Calculated properties

1. Si$_{0.5}$Ge$_{0.5}$(100)-(2×1), with one H on each dimer atom, etch step H(g) → H (on the site's own Si), with the surface's Ge-Si parted (the first reaction of H• near the Si-Ge dimer bond of (*Ge)(*GeH)(*Si)SiH), initial Si site coordination: 1 H at 1.49 Å + 1 Si at 2.36 Å + 2 Ge at 2.40/2.45 Å, A$_{cell}$ = 1.22 nm²: r2SCAN+rVV10 (remark: one random arrangement of the alloy) zero-point correction to the reaction energy (from the separated reactants to the product) 0.20 eV
2. the gas-phase reaction SiPh(OMe)3 + HF → SiF(OMe)3 + C6H6: PBE0-D3(BJ) (remark: not checked against measurements; the barrier from the reactants' complex may be much higher) activation enthalpy at 298 K (one step, from separated reactants) 110.5 kJ/mol, activation entropy at 298 K and 1 bar (one step, from separated reactants) -165 J/(mol K)
3. non-crystalline Al$_2$O$_3$ with 7.2 surface OH groups per square nanometer, reaction EtSH → SEt* + H* (by S-H scission; EtSH = ethanethiol), 1.11 nm² slab cell, gas phase at 10 Pa: transition-state theory on optB88-vdW//r2SCAN+rVV10 (remark: r2SCAN+rVV10 missed its lab check on sticking probabilities; one patch of a glass that a learned potential made; the slab has a lower form; with estimated vibrations) log10 of the rate constant of the reaction from the adsorbed state in s⁻¹ (250 °C) 6.1
4. free film of polar orthorhombic (Pmn21) HfO2, with water at a chemical potential of -1.5 eV from a free molecule's energy at 0 K, from bulk and surface energies alone: PBEsol on r2SCAN+rVV10 geometries (remark: the same calculation in r2SCAN+rVV10 missed its lab check; rough under about 2 nm) thickness below which it is more stable than the monoclinic (P21/c) phase (at that phase's density) 0.85 nm
5. amorphous InGaZnO4, H atom (neighbours Zn at 1.63 Å (which has 3 O), Ga at 1.84 Å (5 O); nearest O at 2.55 and 2.57 Å) at an O vacancy holding two H (charge 0; as two H on metals; the missing O was bonded to 1 In, 1 Ga and 1 Zn; nearest metals Ga at 1.8 Å, Zn at 2.2 Å, In at 2.3 Å, Zn at 2.8 Å and Ga at 3.6 Å): r2SCAN (remark: such values missed their lab check, which had only other elements; a learned potential made the glass; includes a lasting rearrangement of the glass) quadrupole coupling C_Q of ²H 0.060 MHz, field-gradient asymmetry η 0.42
6. Co at the Σ13 (510)[001] symmetric tilt grain boundary in fcc Cu, substituting for Cu 2.8 Å from the boundary plane, one solute atom per 0.98 nm²: r2SCAN (remark: this method missed its lab check) segregation energy from a substitutional site in bulk Cu (negative if bound) 0.04 eV
7. Si(111), with one CH3 on each top Si atom, recoil ejection of CH3 from the surface, center-of-mass impulse on CH$_3$ along the outward normal, with its C atom 0.40 Å below the highest atom and 1 C-Si bond to the substrate, cell area 1.15 nm², T = 0 K: r2SCAN molecular dynamics (remark: not checked against measurements) outward kinetic energy left to the CH3 once it has escaped (estimated after a recoil of 3.687 eV) 0.09 eV, outward kinetic energy left to the CH3 once it has escaped (estimated after a recoil of 3.763 eV) 0.17 eV, outward kinetic energy left to the CH3 once it has escaped (estimated after a recoil of 4.24 eV) 0.67 eV, outward kinetic energy left to the CH3 once it has escaped (estimated after a recoil of 5.133 eV) 1.72 eV
8. anatase TiO$_2$/HfO$_2$ (001) superlattice, alternating 3 and 1 cation layers, stress-free, space group P-421m, axes of the ideal anatase cell with a ≤ b: LDA (remark: the same calculation in r2SCAN+rVV10 missed its lab check; functionals disagree on whether it's polar) soft-mode frequency along a 18 cm-1, soft-mode frequency along b 18 cm-1, soft-mode frequency along c 340 cm-1, soft-mode share of the ionic permittivity along a 0.89, soft-mode share of the ionic permittivity along b 0.89, soft-mode share of the ionic permittivity along c 0.31
9. Si–N bond-breaking reaction between NH$_3$ and Si(NH$_2$)$_3$-N(SiH$_3$)$_2$ (silicon nitride in the cluster approximation) under aqueous conditions, explicit solvation by 3 further H2O, 1 mol dm⁻³ etchant, by an associative mechanism: PBE0-D3(BJ)/SMD//B3LYP-D4 (remark: this method missed its lab check; in ωB97M-V/SMD it lies below a neighboring minimum, so is no barrier from that side) Gibbs energy of the second transition state relative to the separated reactants (Si-N forms, 25 °C) 68.3 kJ/mol
10. Li2CdPb (F-43m), r2SCAN structure: LAK + Boltzmann transport with a constant mean free path (remark: the same calculation in r2SCAN missed its lab check; the lattice has imaginary phonons at 295 K in one or more functionals) ordinary weak-field Hall coefficient at 295 K (negative if electron-like) -10.1 ×10⁻¹⁰ m³/C
11. Mo((CH3)3CN)2(C2H4)Cl adsorbed on Mo(110): rev-vdW-DF2 (remark: some starts fell apart, so it may be short-lived) shortest bond from adsorbate Mo to surface Mo 2.61 Å, shortest bond from adsorbate C to surface Mo 2.19 Å, shortest bond from adsorbate H to surface Mo 2.12 Å, shortest bond from adsorbate N to surface Mo 1.99 Å, shortest bond from adsorbate Cl to surface Mo 2.59 Å, Mo-C bond length within the adsorbate 2.60 Å
12. amorphous SiO2 with 4.1 F per nm², C atom (in C3H6O; bonded to 3 H and C; C-C 1.51 Å) of reacted acetone (inserted into a surface Si-O bond), coverage 0.69 per nm²: r2SCAN+rVV10 (remark: one small patch, and a learned potential made the glass; the surface is metastable, as it has a lower form; other products may be lower) bond length C-H 1.09 Å, height above the adsorbate-free surface's top heavy atom 0.2 Å